Computed values

At the r²SCAN + spin-orbit coupling level, TaWNi14 (space group P4/mmm) shows a W orbital magnetic moment (spin quantization axis along b) of 0.002 μ_B and a W orbital moment for magnetization along the a axis of 0.001 μ_B. At the r²SCAN level, CsNa3Hg (space group P21/m) shows an abs(C_Q) for Hg of 78.3 MHz and a highest zero-field quadrupole resonance frequency of the Hg nuclei of 40.2 MHz. According to HSE, Fe3(AsO4)2(O2)4 (space group P-1) has a computed minimum direct band gap of 1.12 eV. According to r²SCAN with HSE06 band edges, V on Ca's site in CaV2O6 (space group C2/m) (in the growth that favours it most) has a ΔE_f(q = 0) with the Fermi energy at the VBM of 0.88 eV. At the r²SCAN with HSE06 band edges level, N on O's site in rock-salt BaO (space group Fm-3m) (in the growth that favours it most) shows a ΔE_f(q = +3) with the Fermi energy at the VBM of -2.36 eV and a ΔE_f(q = +2) with the Fermi energy at the VBM of -1.01 eV. At the HSE level, a germanium-for-tantalum substitution in B-Ta2O5 shows a (+1/0) level relative to the valence band maximum of 0.82 eV, a (+1/0) level's depth below the conduction band minimum of 3.89 eV, a (0/−1) level relative to the valence band maximum of 1.05 eV and a (0/−1) level's depth below the conduction band minimum of 3.65 eV. At the r²SCAN + spin-orbit coupling level, TiV14Cr (space group Cmmm) shows an anisotropy constant K of 0.015 MJ/m³ and a magnetic anisotropy energy (MAE) of 0.0050 meV per magnetic atom. At the r²SCAN level, Pd2Pt8Ge (space group C2/m) shows a Pd quadrupolar asymmetry parameter η_Q of 0.18. At the r²SCAN level, Sr5Ca7 (space group Pmm2) shows a Sr-4d N(E_F) per eV per Sr atom of 0.36 and a Ca-3d N(E_F) per eV per Ca atom of 0.21. According to r²SCAN, ErBi on top of ZnO(000-1) has an interface energy E_int of -2.70 J/m2. At the r²SCAN with HSE06 band edges level, a silicon-for-vanadium substitution in K3VO3S (space group P21/m) (under the most favorable growth conditions for the defect) shows a ΔE_f(q = 0) with the Fermi energy at the VBM of 2.02 eV. According to r²SCAN + spin-orbit coupling, NbW2Fe9 (space group R-3m) has an orbital moment μ_L of W for spins parallel to the c axis of 0.049 μ_B, a Nb orbital moment for magnetization along the a axis of -0.032 μ_B and a W orbital moment for magnetization along the a axis of 0.058 μ_B. According to r²SCAN with HSE06 band edges, a cobalt-for-hafnium substitution in ordered Hf0.75Zr0.25O2 (space group I-42m) (4d site at (0, 0.5, 0.25), at the chemical potential limit giving the lowest defect formation energy) (remark: further charges may be stable) has a ΔE_f(q = -3) with the Fermi energy at the VBM of 11.72 eV. According to r²SCAN, the Mössbauer signal from 189Os nuclei in CsLiOsH6 (space group Cm) has an osmium nuclear quadrupole coupling e²Qq of 28.51 mm/s, an EFG tensor eigenvalue V_zz for Os of 40.0 ×10²¹ V/m² and an Os quadrupolar asymmetry parameter η_Q of 0.07. At the r²SCAN level, Ca2Pt3Au4 (space group Fmmm) shows an abs(C_Q) for Au of 258 MHz and a highest zero-field quadrupole resonance frequency of the Au nuclei of 136 MHz. According to r²SCAN+rVV10 with HSE06 band edges, an Au(111) coating on AlPO4(10−12) has an electron Schottky barrier of 3.60 eV. At the r²SCAN with hybrid band edges level, the amorphous Si0.2Ti0.8O2/single-layer MoS2 heterojunction (remark: a learned potential made the glass; this method failed its lab check) shows a ΔE_c (Si0.2Ti0.8O2 relative to MoS2) of 0.89 eV. At the r²SCAN level, the 193Ir Mössbauer spectrum of WRh2Ir (space group Cmcm) shows an electric quadrupole splitting at the iridium nucleus of -0.90 mm/s, an EFG tensor eigenvalue V_zz for Ir of -5.75 ×10²¹ V/m² and an Ir quadrupolar asymmetry parameter η_Q of 0.33. According to r²SCAN, α-GeTe (space group R3m) has an elastic stiffness c33 of 30.4 GPa, an elastic stiffness c44 of 27.0 GPa and an elastic stiffness c66 of 36.4 GPa. According to r²SCAN, ZrPtSi2 (space group Cmcm) has an EFG tensor eigenvalue V_zz for Pt of -12.2 ×10²¹ V/m² and a Pt quadrupolar asymmetry parameter η_Q of 0.03. At the r²SCAN level, the (111) surface of YBi12O20 (space group I23) (ending in O (out of Bi3O7) over 3 O and, on the other side, ending in Bi3O6 (out of Bi3O7) over 3 O) shows a tensile surface stress averaged over both faces and all in-plane directions of 0.0 N/m. At the r²SCAN level, CaAl2As2O7 (space group R32) shows an rms atomic displacement of calcium per Cartesian direction at 298 K of 0.095 Å, an rms atomic displacement of aluminum per Cartesian direction at 298 K of 0.084 Å, an rms atomic displacement of arsenic per Cartesian direction at 298 K of 0.086 Å and an rms atomic displacement of oxygen per Cartesian direction at 298 K of 0.105 Å. According to r²SCAN, Sr2Pd6AuGe (space group C2/m) has an EFG tensor eigenvalue V_zz for Au of -33.1 ×10²¹ V/m² and an Au quadrupolar asymmetry parameter η_Q of 0.25. At the HSE06 + spin-orbit coupling level, n-type conduction in ZnS (space group P3m1) shows a maximum power factor per unit relaxation time (PF/τ) at 300 K of 1.5 ×10¹⁰ W/(m K² s), a maximum power factor per unit relaxation time (PF/τ) at 600 K of 4.7 ×10¹⁰ W/(m K² s) and a maximum power factor per unit relaxation time (PF/τ) at 900 K of 8.4 ×10¹⁰ W/(m K² s). At the r²SCAN level, Nb3Rh2Ir (space group P4/mmm) shows an EFG tensor eigenvalue V_zz for Ir of 4.99 ×10²¹ V/m², an Ir quadrupolar asymmetry parameter η_Q of 0.00, an abs(C_Q) for Ir of 98.4 MHz and a highest zero-field quadrupole resonance frequency of the Ir nuclei of 49.2 MHz. According to HSE06 + spin-orbit coupling, holes in BaAg2O4 (space group I41/a) (remark: The holes are so heavy that they may hop rather than move in bands, which the calculation assumes) has a Seebeck coefficient S at T = 300 K and doping concentration 1e+18 cm⁻³ of 797 uV/K, a Seebeck coefficient S at T = 300 K and doping concentration 1e+19 cm⁻³ of 598 uV/K, a Seebeck coefficient S at T = 300 K and doping concentration 1e+20 cm⁻³ of 400 uV/K and a Seebeck coefficient S at T = 300 K and doping concentration 1e+21 cm⁻³ of 205 uV/K. According to r²SCAN + spin-orbit coupling, Bi3AsTe6 (space group R3m) (remark: The undoped crystal's own electrons and holes change the coefficient by 10 μV/K or more up to 10¹⁹ per cm³ at 300 K, up to 10²⁰ at 600 K and up to 10²⁰ at 900 K, and the second set's often at heavier doping and lower temperature too. Those values, of which some even have their sign reversed, hang on the gap, and on giving electrons and holes the same relaxation time. r2SCAN usually makes a gap too narrow. HSE06 gives these bands a gap of 0.07 eV) has an a-axis Seebeck coefficient α_a (undoped, T = 300 K) of 28 uV/K, an a-axis Seebeck coefficient α_a (undoped, T = 600 K) of -14 uV/K, an a-axis Seebeck coefficient α_a (undoped, T = 900 K) of -29 uV/K, an intrinsic Seebeck coefficient along the c axis at 600 K of 183 uV/K and an intrinsic Seebeck coefficient along the c axis at 900 K of 138 uV/K. According to r²SCAN with HSE06 band edges, a thulium-for-hafnium substitution in rutile HfO2 (under the most favorable growth conditions for the defect) has an energy of defect formation with the Fermi level at the gap centre of -0.15 eV. According to r²SCAN+U, EuNiGe (space group P21/c) has a Curie–Weiss temperature of 17 K. At the r²SCAN + spin-orbit coupling level, Ti4TaIn (space group C2/m) shows an anisotropy constant K of 0.60 MJ/m³ and a magnetic anisotropy energy (MAE) of 0.10 meV per magnetic atom. At the r²SCAN level, NbIr on 4H-SiC(000-1) shows an interface energy E_int of 1.00 J/m2. At the r²SCAN + spin-orbit coupling level, Sr3Sc2Bi4 (space group C2/m) (remark: The undoped crystal's own electrons and holes change the coefficient by 10 μV/K or more up to 10¹⁸ per cm³ at 300 K, up to 10²⁰ at 600 K and up to 10²⁰ at 900 K, and the second set's often at heavier doping and lower temperature too. Those values hang on the gap, and on giving electrons and holes the same relaxation time. r2SCAN usually makes a gap too narrow) shows a thermoelectric power of the undoped crystal along its least conducting principal axis at 300 K of 6 uV/K and a thermoelectric power of the undoped crystal along its least conducting principal axis at 600 K of -5 uV/K.